Computed values

1. Sc8Te (P-62m), neutral scandium vacancy defect (VSc) (11-fold site), 27-atom supercell, Sc-rich conditions: r2SCAN E_form 1.99 eV
2. MoNb2Ta5C8 (C2/m), neutral interstitial boron atom (B_i), 32-atom cell, chemical potentials of the pure elements: r2SCAN E_form 2.93 eV
3. ordered HfS0.5Se1.25Te0.25 (Pm), neutral selenium vacancy defect (VSe) (site 2 of 5), 48-atom cell, chemical potentials of the pure elements: rMS-RPBEl (remark: doubtful: it includes the strain energy of another functional's geometry) E_form 2.93 eV
4. Rh2CaB2 (Fddd), neutral calcium antisite on the rhodium site (CaRh), 30-atom cell, chemical potentials of the pure elements: TPSS (remark: doubtful: it includes the strain energy of another functional's geometry) E_form 4.34 eV
5. Li2PbGeCl6 (R3), neutral Ge-on-Li antisite (site 2 of 2), 40-atom cell, from the pure elements: MACE-MPA-0 (machine-learned potential) E_form 3.27 eV
6. ordered CdSe0.75Te0.25 (Pm), neutral selenium vacancy defect (VSe) (site 3 of 3), 32-atom cell, chemical potentials of the pure elements: HSE06 (remark: doubtful: it includes the strain energy of another functional's geometry) E_form 3.04 eV
7. Al2GaZr (I4/mmm), neutral gallium antisite on the aluminum site (GaAl), 36-atom cell, chemical potentials of the pure elements: PBEsol+SOC E_form -0.08 eV
8. In7AlAs8 (Pmm2), neutral In vacancy (site 4 of 5), 32-atom cell, from the pure elements: PBEsol (remark: doubtful: it includes the strain energy of another functional's geometry) E_form 3.05 eV
9. ordered Sb2S0.5Se0.5Te2 (R3m), neutral sulfur antisite on the selenium site (SSe), 40-atom cell, chemical potentials of the pure elements: HSE06+D3(BJ) (remark: doubtful: it includes the strain energy of another functional's geometry) E_form -0.01 eV
10. Ca3ZnAl3Ge2 (P-62m), neutral Ca vacancy, 27-atom cell, from the pure elements: MACE-MPA-0 (machine-learned potential) E_form 2.21 eV
11. Nb2Hf4C3N3 (P2/m), neutral hafnium vacancy defect (VHf) (site 2 of 2), 24-atom cell, chemical potentials of the pure elements: r²SCAN+D3(BJ) (remark: doubtful: it includes the strain energy of another functional's geometry) E_form 5.03 eV
12. Zr2HfSc (P4/mmm), neutral scandium vacancy defect (VSc), 32-atom cell, chemical potentials of the pure elements: MACE-MPA-0 (machine-learned potential) E_form 2.24 eV
13. WBaN3 (P1), neutral barium vacancy defect (VBa) (site 1 of 2), 30-atom cell, chemical potentials of the pure elements: LDA (remark: doubtful: it includes the strain energy of another functional's geometry) E_form 6.34 eV
14. WNbS4 (R3m), neutral sulfur vacancy defect (VS) (site 7 of 8), 36-atom cell, chemical potentials of the pure elements: HSE06+D3(BJ) (remark: doubtful: it includes the strain energy of another functional's geometry) E_form 4.38 eV
15. ordered ScVGe0.5Si0.5 (P4mm), neutral scandium antisite on the vanadium site (Sc_V), 24-atom cell, chemical potentials of the pure elements: r2SCAN (remark: doubtful: the cells may be in different spin or electronic states, so their differences needn't come from the stated change) E_form 0.25 eV
16. In7Ag4Au (Amm2), neutral interstitial boron atom (B_i), 24-atom cell, chemical potentials of the pure elements: HSE06 (remark: doubtful: it includes the strain energy of another functional's geometry) E_form 1.94 eV
17. Sc6S5 (C2/m), neutral scandium vacancy defect (VSc) (site 2 of 2), 33-atom supercell, S-rich conditions: LDA (remark: doubtful: it includes the strain energy of another functional's geometry) E_form -1.57 eV
18. ZnPt9Sc2 (P4/mmm), neutral platinum vacancy defect (VPt) (site 1 of 4), 24-atom cell, chemical potentials of the pure elements: PBEsol E_form 1.87 eV
19. ScBaNaSi2O7 (P21/m), neutral oxygen vacancy defect (VO) (site 3 of 5), 24-atom cell, chemical potentials of the pure elements: SOGGA11 E_form 5.30 eV
20. RhLiNa2H6 (Fm-3m), neutral lithium vacancy defect (VLi), 40-atom cell, chemical potentials of the pure elements: WC E_form 3.21 eV
21. Y8As3Te4S (R-3m), neutral yttrium vacancy defect (VY) (next to 2 As, 1 S and 3 Te), 32-atom cell, chemical potentials of the pure elements: MACE-MPA-0 (machine-learned potential) E_form 1.84 eV
22. Sn8Ni7 (P2/m), neutral nickel vacancy defect (VNi) (site 1 of 5), 30-atom supercell, Ni-rich conditions: HSE06 (remark: doubtful: it includes the strain energy of another functional's geometry) E_form 0.61 eV
23. Ni14PdCo (Amm2), neutral nickel vacancy defect (VNi) (site 3 of 7), 48-atom cell, chemical potentials of the pure elements: PBEsol E_form 1.71 eV
24. MgZnS2 (P-4m2), neutral Zn vacancy, under +1.5% of biaxial strain in the (001) plane, 32-atom cell, from the pure elements: HSE06 (remark: doubtful: it includes the strain energy of another functional's geometry) E_form 5.61 eV
25. Ag3Rb2CsAs2 (R-3m), neutral rubidium antisite on the cesium site (RbCs), 32-atom cell, chemical potentials of the pure elements: r²SCAN+D4 (remark: doubtful: it includes the strain energy of another functional's geometry) E_form 0.19 eV
26. Mg5In6Al (Immm), neutral In vacancy (next to 1 Al, 4 In and 7 Mg), 36-atom cell, from the pure elements: r2SCAN E_form 0.73 eV
27. FeTiSi (Pnma), neutral silicon vacancy defect (VSi), 24-atom cell, chemical potentials of the pure elements: PBEsol E_form 4.52 eV
28. Cu6MgO8 (Fm-3m), neutral oxygen vacancy defect (VO), 30-atom cell, chemical potentials of the pure elements: r²SCAN+D3(BJ) E_form 2.21 eV
29. Zn3Mg3S4Te2 (P3m1), neutral tellurium vacancy defect (VTe) (next to 4 Mg), 36-atom cell, chemical potentials of the pure elements: mBEEF (remark: doubtful: it includes the strain energy of another functional's geometry) E_form 2.55 eV
30. Mn4CrW (F-43m), neutral tungsten antisite on the manganese site (WMn), 24-atom cell, chemical potentials of the pure elements: MACE-MPA-0 (machine-learned potential) (remark: doubtful: the cells may differ in a second way, such as a distortion that only some of them made, so their differences needn't come from the stated change) E_form 0.97 eV
31. VTi2CN2 (I4/mmm), neutral nitrogen antisite on the carbon site (N_C), 30-atom cell, chemical potentials of the pure elements: r2SCAN E_form -1.38 eV
32. BaMgAsH (P4/nmm), neutral As vacancy, 32-atom cell, from the pure elements: r2SCAN E_form 4.09 eV